r2SCAN+rVV10 predicts that CaAg2F12 (P-4m2) has an electrons per atom (filled shells, Ag 4d) of 8.3, a band centre from the valence band top (filled shells, Ag 4d) of -5.42 eV, an electrons per atom (filled shells, F 2p) of 5.5 and a band centre from the valence band top (filled shells, F 2p) of -1.69 eV.